Crystal  System  Method  Remark  Density of atomic contacts across the interface between film-side O and electrode-side V [per nm²]  Shortest O(film)–V(electrode) distance [Å]  Average O(film)–V(electrode) contact distance [Å]  Density of atomic contacts across the interface between film-side Pb and electrode-side V [per nm²]  Shortest Pb(film)–V(electrode) distance [Å]  Average Pb(film)–V(electrode) contact distance [Å]
tetragonal (P4mm) PbZr0.5Ti0.5O3(001) sandwiched between short-circuited V(001) electrodes  17 cation planes thick, ending in PbO, ordered alloy, bcc V strained to fit the film, single domain, at the interface that the polarization points away from  r²SCAN+rVV10  not checked against measurements; the electrode is strained by up to 5.3%; an interface reacted  31.4  2.00  2.02  25.2  2.91  3.24